DFT results

HfS$_{2}$Sn in R$\bar{3}$m, (11$\bar{2}$0) surface plane, film thickness 13.9 Å | HSE06 hybrid DFT | WF: 4.21 eV
chalcopyrite CuInSe2 in I-42d, Ni substituting for Cu, 25% Ni | PBEsol+DMFT | highest long-lived on-site d-electron moment in the paramagnetic (PM) phase: 0.923 Bohr magnetons | largest instantaneous d-shell magnetic moment: 1.038 Bohr magnetons
CaF2-type Al$_{2}$Pt, (311) surface plane, film thickness 3.6 Å | HSE06 hybrid DFT | WF: 4.24 eV
perovskite LaO$_{3}$Sc, phosphorus-for-oxygen substitution (5-fold site), 8.33% P doping | optB86b-vdW | net magnetic moment of the simulation cell (spin only): 0.999 Bohr magnetons | largest atomic spin magnetic moment: 0.301 Bohr magnetons